{"compound": "Y2Co2Ga", "space_group": "Immm", "method": "SevenNet-0 (machine-learned potential)", "remark": "without LO-TO splitting", "highest Γ-point phonon frequency [cm^-1]": 183}